Computed values

1. barium titanium oxide Ba3TiO5 (space group I4/mcm): DFT (r2SCAN) density 5.64 g/cm^3, energy above the convex hull of competing phases -7 meV per atom, cohesive energy (E_coh) 5.95 eV atom⁻¹
2. Ruddlesden-Popper Sr2TiO4: DFT (r2SCAN) density 5.01 g/cm^3, energy above the convex hull of competing phases -11 meV per atom, cohesive energy (E_coh) 6.14 eV atom⁻¹ [experimental value: density 4.7 g/cm³]